compound & space group & system & theory & remark & result & lab value \\
\hline
CoPdO2 delafossite & - & +1.2% biaxial strain in the (0001) plane & r²SCAN & - & unit-cell edge length a 2.859 Å; lattice parameter c 17.66 Å; ρ 7.863 g/cm³; avg. NN distance rNN 1.926 Å; shortest O–neighbor distance in the first coordination shell 1.902 Å; maximum first-shell O–neighbour separation r_max 1.997 Å & unstrained CoPdO2 (delafossite, R-3m): a = 2.83, c = 17.743 Å \\
Sb4Se3 & R-3m, No. 166 & - & rVV10 & without LO-TO splitting & top zone-centre optical mode 181 cm⁻¹ & - \\
TaPtGa & F-43m & +1% uniaxial strain along [110] & LDA & - & calculated smallest valence-to-conduction band gap at the same k-point 0.853 eV & - \\
TlF & P4/nmm & at 2 GPa & DD-PBE0+SOC & - & calculated band gap 3.6 eV & - \\
AuNbTaHf & I4/mmm, No. 139 & - & GGA-PBEsol & - & polycrystalline longitudinal elastic wave velocity vl 4.129 km/s; polycrystalline shear wave velocity 1.974 km/s; Debye temperature from elastic constants 251.7 K & - \\
AgScSe2 & P-3m1, No. 164 & - & GGA-PBEsol & - & calculated smallest valence-to-conduction band gap at the same k-point 0.962 eV & - \\
Cu2AgPS4 & Pmn2_1, No. 31 & - & LDA & doubtful: it includes the strain energy of another functional's geometry & ΔEf -0.3 eV atom⁻¹ & - \\
WVTiN3 & P-6, No. 174 & - & MACE-MPA-0 (machine-learned potential) & - & B0 376 GPa & - \\
PdNiCa2 & Fm-3m, No. 225 & - & PET-OMat-S (machine-learned potential) & - & wavenumber of the lowest-lying optical phonon at the Brillouin zone centre (negative if imaginary) 73.20 cm⁻¹ & - \\
AgNb8 & I4/mmm, No. 139 & -1% biaxial strain in the (001) plane & MVS & - & average DOS within approximately ±0.2 eV of the Fermi level 0.925 states/eV per atom & - \\
Ag2O3 & Fdd2, No. 43 & +3% uniaxial strain along [001] & SevenNet-l3i5+D3(BJ) (machine-learned potential) & without LO-TO splitting & top zone-centre optical mode 514 cm⁻¹ & - \\
PdNiTe4 & P2/m & - & LDA & - & ΔEf -0.3 eV atom⁻¹ & - \\
AgSbSe2S & Cmc2_1, No. 36 & - & BLYP & doubtful: it includes the strain energy of another functional's geometry & mixing energy relative to AgSbSe3 and AgSbS3 in the Cmcm structure 9.291 meV/atom & - \\
SrSn2Te3 & P-3m1 & - & MS0 & - & ΔEf -0.7 eV atom⁻¹ & - \\
C54 TiGe2 & Fddd & - & PBEsol+DMFT & - & largest paramagnetic-state d-shell local moment at long times 0.067 μB; max. instantaneous d moment 1.637 μB; quasiparticle mass renormalization 1.113 & - \\
SiGeO4 & P1, No. 1 & - & HSE06+BSE & - & Eb (lowest direct exciton) 1.369 eV; energy of the first bright exciton 5.778 eV; refractive index at 589 nm including excitonic effects 1.619 & - \\
Sn2SrSbAs & C2/m, No. 12 & - & optB88-vdW & - & ΔEf -0.5 eV atom⁻¹ & - \\
TiHf2S4Se2 & Cm, No. 8 & - & r2SCAN+D3(BJ) & without LO-TO splitting & top zone-centre optical mode 329 cm⁻¹ & - \\
chalcopyrite AlAgSe2 & - & at 1 GPa & r²SCAN & without LO-TO splitting & top zone-centre optical mode 367 cm⁻¹ & - \\
Na2CuGaF6 & C2/m & - & TASK & - & calculated smallest valence-to-conduction band gap at the same k-point 4.193 eV & - \\
Ru7Co & Fm-3m, No. 225 & - & HSE & - & Poisson's ratio (Voigt–Reuss–Hill average) 0.232; polycrystalline longitudinal elastic wave velocity vl 7.239 km/s; polycrystalline shear wave velocity 4.276 km/s; Debye temperature from elastic constants 601.4 K & - \\
AlSb & P6_3/mmc, No. 194 & -1% biaxial strain in the (0001) plane & r²SCAN & - & average DOS within approximately ±0.2 eV of the Fermi level 0.323 states/eV per atom; mean magnitude of the group velocity on the Fermi surface 7.866 10⁵ m/s; average in-plane normal stress (+ tensile, − compressive) -0.920 GPa & - \\
RhNiMo2 & Pmm2, No. 25 & - & r²SCAN & - & electrical resistivity at 300 K 16 micro-ohm cm & - \\
Ru5Cu & P-62m & on the lattice of Ru5Pt & r2SCAN+SOC & - & average DOS within approximately ±0.2 eV of the Fermi level 0.897 states/eV per atom & - \\